Calculated properties

Ga on Al's site near the interface of Al2O3 on GaN(0001), 4.8 Å into the amorphous Al2O3 from interface 1, the Ga face, (0001), of GaN against Al2O3, at a site bonded to 4 O | HISS (remark: one site in one model; shallow levels aren't counted) | charge state with minimum formation energy at the GaN VBM: 0.00 e | q (EF at GaN CBM): -2 e